Crystal & Symmetry & Case & Theory & Remark & Result \\
\hline
Sr$_3$TiSiO$_7$ & I4mm & - & r2SCAN+rVV10 & doubtful & hole effective mass (harmonic mean over directions) 5.188 m_0 \\
Cu$_2$ZnCdGa$_2$S$_6$ & P1 & - & BEEF-vdW & - & hole effective mass (harmonic mean over directions) 0.437 m_0 \\
langasite-type Sr$_3$Al$_3$Si$_2$NbO$_{14}$ & - & - & r2SCAN meta-GGA & doubtful & hole effective mass (harmonic mean over directions) 2.841 m_0 \\
dimorphite (tetraarsenic trisulfide) & Pnma & -1% biaxial strain parallel to (001) & r2SCAN+D3(BJ) & - & hole effective mass (harmonic mean over directions) 2.248 m_0 \\
Ba3CaO4 & Cmmm & - & GGA-PBEsol & - & hole effective mass (harmonic mean over directions) 0.900 m_0 \\
silicon(IV) chloride (SiCl$_4$) & I$\bar{4}$3m & at 1 GPa & PBEsol+D3(BJ) & - & hole effective mass (harmonic mean over directions) 1.523 m_0 \\
ordered CuI$_{0.75}$Cl$_{0.25}$ & P$\bar{4}$3m & -1.5% biaxial strain parallel to (001) & optB88-vdW & - & hole effective mass (harmonic mean over directions) 0.500 m_0 \\
diyttrium triselenide (Y$_2$Se$_3$) & P$\bar{3}$m1 & strained +2.25% in shear between [1$\bar{1}$00] and [0001] & MN15-L & - & hole effective mass (harmonic mean over directions) 0.329 m_0; 50th-percentile optical transition energy 5.168 eV \\
Sn2CdBr6 & P-31m & - & r2SCAN+rVV10 & - & hole effective mass (harmonic mean over directions) 0.743 m_0 \\
digallium tetrabromide (GaBr$_2$) & C2/m & - & SOGGA11 & - & hole effective mass (harmonic mean over directions) 1.194 m_0; 50th-percentile optical transition energy 7.300 eV \\
Cd2Sn2S3Se & R-3m & on the lattice of Pb2Sn2S3Se & GGA-PBEsol & doubtful: the gap is so narrow that the bands may be inverted & hole effective mass (harmonic mean over directions) 0.388 m_0 \\
rutile tin(IV) oxide & P4$_2$/mnm & -0.75% biaxial strain parallel to (100) & GLLB-SC & - & hole effective mass (harmonic mean over directions) 1.707 m_0 \\